Within PET-MAD-S 1.6 (machine-learned potential), a neutral vacancy on the yttrium sublattice (site 1 of 2) in SrY4Se5 in R-3m, #166 (30-atom supercell, referenced to the pure elements) is found to have a defect formation energy of 0.79 eV.